Computed values

RPBE gives chlorine atom bound to the bare nickel(100) surface (coverage of 1.04 nm⁻²) a shortest interfacial Cl-Ni bond, adsorbate Cl to substrate Ni of 2.41 Å.